DFT results

compound & theory & remark & result \\
\hline
a-Si₂₆.₁Ca₉.₄Zr₅.₃O₃₃.₂N₂₆ & r²SCAN+rVV10 & a learned potential made the glass & phonon heat capacity Cv(100 K) in the harmonic approximation 0.220 kJ/(kg K); phonon heat capacity Cv(150 K) in the harmonic approximation 0.356 kJ/(kg K); phonon heat capacity Cv(200 K) in the harmonic approximation 0.469 kJ/(kg K); phonon heat capacity Cv(250 K) in the harmonic approximation 0.562 kJ/(kg K); phonon heat capacity Cv(300 K) in the harmonic approximation 0.637 kJ/(kg K); phonon heat capacity Cv(400 K) in the harmonic approximation 0.747 kJ/(kg K) \\
amorphous C48Si39N13 at 2.506 g/cm³ & r²SCAN+rVV10 & a learned potential made the glass & phonon heat capacity Cv(100 K) in the harmonic approximation 0.183 kJ/(kg K); phonon heat capacity Cv(150 K) in the harmonic approximation 0.359 kJ/(kg K); phonon heat capacity Cv(200 K) in the harmonic approximation 0.523 kJ/(kg K); phonon heat capacity Cv(250 K) in the harmonic approximation 0.662 kJ/(kg K); phonon heat capacity Cv(300 K) in the harmonic approximation 0.776 kJ/(kg K); phonon heat capacity Cv(400 K) in the harmonic approximation 0.942 kJ/(kg K) \\
a-GeSiSbTe (atomic ratio Ge:Si:Sb:Te = 47:13:9:31) & r²SCAN+rVV10 & a learned potential made the glass & phonon heat capacity Cv(100 K) in the harmonic approximation 0.191 kJ/(kg K); phonon heat capacity Cv(150 K) in the harmonic approximation 0.228 kJ/(kg K); phonon heat capacity Cv(200 K) in the harmonic approximation 0.248 kJ/(kg K); phonon heat capacity Cv(250 K) in the harmonic approximation 0.259 kJ/(kg K); phonon heat capacity Cv(300 K) in the harmonic approximation 0.265 kJ/(kg K); phonon heat capacity Cv(400 K) in the harmonic approximation 0.273 kJ/(kg K) \\
a-Ta₂₆.₁Al₁.₈Zr₁.₅O₇₀.₇ & r²SCAN+rVV10 & a learned potential made the glass & phonon heat capacity Cv(100 K) in the harmonic approximation 0.129 kJ/(kg K); phonon heat capacity Cv(150 K) in the harmonic approximation 0.190 kJ/(kg K); phonon heat capacity Cv(200 K) in the harmonic approximation 0.238 kJ/(kg K); phonon heat capacity Cv(250 K) in the harmonic approximation 0.275 kJ/(kg K); phonon heat capacity Cv(300 K) in the harmonic approximation 0.303 kJ/(kg K); phonon heat capacity Cv(400 K) in the harmonic approximation 0.341 kJ/(kg K) \\
amorphous FeNiB alloy (atomic ratio Fe:Ni:B = 65:11:24) & r2SCAN meta-GGA & a learned potential made the glass & phonon heat capacity Cv(500 K) in the harmonic approximation 0.516 kJ/(kg K); phonon heat capacity Cv(600 K) in the harmonic approximation 0.526 kJ/(kg K) \\
a-GeSeS (atomic ratio Ge:Se:S = 18:24:58) & r²SCAN+rVV10 & a learned potential made the glass & phonon heat capacity Cv(500 K) in the harmonic approximation 0.473 kJ/(kg K); phonon heat capacity Cv(600 K) in the harmonic approximation 0.479 kJ/(kg K) \\
amorphous ZrNbB alloy (atomic ratio Zr:Nb:B = 68:22:10) & r2SCAN meta-GGA & a learned potential made the glass & phonon heat capacity Cv(500 K) in the harmonic approximation 0.291 kJ/(kg K); phonon heat capacity Cv(600 K) in the harmonic approximation 0.293 kJ/(kg K) \\
amorphous FeWP alloy (atomic ratio Fe:W:P = 78:5:17) & r2SCAN meta-GGA & a learned potential made the glass & phonon heat capacity Cv(500 K) in the harmonic approximation 0.413 kJ/(kg K); phonon heat capacity Cv(600 K) in the harmonic approximation 0.417 kJ/(kg K) \\
a-Ba₁₉.₁Hf₁₀.₃Ta₈.₈O₆₁.₈ & r²SCAN+rVV10 & a learned potential made the glass & phonon heat capacity Cv(100 K) in the harmonic approximation 0.150 kJ/(kg K); phonon heat capacity Cv(150 K) in the harmonic approximation 0.201 kJ/(kg K); phonon heat capacity Cv(200 K) in the harmonic approximation 0.238 kJ/(kg K); phonon heat capacity Cv(250 K) in the harmonic approximation 0.265 kJ/(kg K); phonon heat capacity Cv(300 K) in the harmonic approximation 0.284 kJ/(kg K); phonon heat capacity Cv(400 K) in the harmonic approximation 0.309 kJ/(kg K) \\
amorphous FeNbAgSiB alloy (atomic ratio Fe:Nb:Ag:Si:B = 75.8:2:0.2:13:9) & r2SCAN meta-GGA & a learned potential made the glass & phonon heat capacity Cv(100 K) in the harmonic approximation 0.239 kJ/(kg K); phonon heat capacity Cv(150 K) in the harmonic approximation 0.335 kJ/(kg K); phonon heat capacity Cv(200 K) in the harmonic approximation 0.390 kJ/(kg K); phonon heat capacity Cv(250 K) in the harmonic approximation 0.423 kJ/(kg K); phonon heat capacity Cv(300 K) in the harmonic approximation 0.444 kJ/(kg K); phonon heat capacity Cv(400 K) in the harmonic approximation 0.468 kJ/(kg K) \\
amorphous FeWB alloy (atomic ratio Fe:W:B = 64:8:28) & r2SCAN meta-GGA & a learned potential made the glass & phonon heat capacity Cv(100 K) in the harmonic approximation 0.190 kJ/(kg K); phonon heat capacity Cv(150 K) in the harmonic approximation 0.274 kJ/(kg K); phonon heat capacity Cv(200 K) in the harmonic approximation 0.328 kJ/(kg K); phonon heat capacity Cv(250 K) in the harmonic approximation 0.364 kJ/(kg K); phonon heat capacity Cv(300 K) in the harmonic approximation 0.388 kJ/(kg K); phonon heat capacity Cv(400 K) in the harmonic approximation 0.418 kJ/(kg K) \\
a-Si₃₀.₁B₁₀O₂₉.₄N₃₀.₆ & r²SCAN+rVV10 & a learned potential made the glass & phonon heat capacity Cv(100 K) in the harmonic approximation 0.208 kJ/(kg K); phonon heat capacity Cv(150 K) in the harmonic approximation 0.362 kJ/(kg K); phonon heat capacity Cv(200 K) in the harmonic approximation 0.503 kJ/(kg K); phonon heat capacity Cv(250 K) in the harmonic approximation 0.627 kJ/(kg K); phonon heat capacity Cv(300 K) in the harmonic approximation 0.734 kJ/(kg K); phonon heat capacity Cv(400 K) in the harmonic approximation 0.900 kJ/(kg K) \\
a-Pb₁₁.₆Zn₆.₈La₄Te₁₇.₇O₅₉.₈ & r²SCAN+rVV10 & a learned potential made the glass & phonon heat capacity Cv(500 K) in the harmonic approximation 0.347 kJ/(kg K); phonon heat capacity Cv(600 K) in the harmonic approximation 0.355 kJ/(kg K) \\
amorphous FeCuSiB alloy (atomic ratio Fe:Cu:Si:B = 82.6:1:3.1:13.3) & r2SCAN meta-GGA & a learned potential made the glass & phonon heat capacity Cv(100 K) in the harmonic approximation 0.232 kJ/(kg K); phonon heat capacity Cv(150 K) in the harmonic approximation 0.331 kJ/(kg K); phonon heat capacity Cv(200 K) in the harmonic approximation 0.388 kJ/(kg K); phonon heat capacity Cv(250 K) in the harmonic approximation 0.423 kJ/(kg K); phonon heat capacity Cv(300 K) in the harmonic approximation 0.445 kJ/(kg K); phonon heat capacity Cv(400 K) in the harmonic approximation 0.470 kJ/(kg K) \\
a-Zn₂₁.₇In₁₇.₃Al₅.₃O₅₅.₇ & r²SCAN+rVV10 & a learned potential made the glass & phonon heat capacity Cv(500 K) in the harmonic approximation 0.508 kJ/(kg K); phonon heat capacity Cv(600 K) in the harmonic approximation 0.523 kJ/(kg K) \\
a-Sn₁₈.₉Zn₈Zr₄.₉W₃.₁O₆₅ & r²SCAN+rVV10 & a learned potential made the glass & phonon heat capacity Cv(500 K) in the harmonic approximation 0.460 kJ/(kg K); phonon heat capacity Cv(600 K) in the harmonic approximation 0.475 kJ/(kg K) \\